{"compound": "elementary step CH3C(CH2)CH3* → CH3C(CH2)CH2* + H* at the N/Ti-terminated (100) surface of TiN", "method": "harmonic transition-state theory on RPBE//rev-vdW-DF2", "remark": "the reactant is unbound in this method, so this means little", "log10 k_fwd (s⁻¹) at 200 °C": -1.2, "log10 k_fwd (s⁻¹) at 300 °C": 1.1, "log10 k_fwd (s⁻¹) at 400 °C": 2.7}